DFT results

Task: estimate the DFT (r2SCAN) result for a Sb atom occupying a Ga lattice site (SbGa) in GaN (μ_tot(q = +2) = 0 μB, μ_tot(q = +1) = 1 μB).
Answer: configuration coordinate displacement ΔQ for the +2/+1 transition 1.11 amu^½ Å and maximum ionic displacement between the +2 and +1 charge states 0.14 Å